Computed values

## uncovered (111) face of copper, surface Cu atom (bonded to 9 Cu, and to N of the adsorbate; 0.2 Å above the adsorbate-free surface's top heavy atom; one of 3 alike) beside reacted Sn(NMe2)4 (split into C6H18N3Sn (on Cu) and C2H6N (on Cu)), adsorbed at an areal density of 0.67/nm²
r2SCAN ΔSCF on r2SCAN+rVV10 geometries results
remark: its lab check passed, but had no case like this; other products may be lower
Cu 2p3/2 BE (vs. EF, one-point calibration to experiment): 932.46 eV
Cu 2p3/2 binding energy shift relative to the substrate peak: -0.34 eV
Cu 2p3/2 initial-state shift vs. the substrate line: -0.22 eV
Cu 2p3/2 core-level shift from the substrate line (final-state part only): -0.12 eV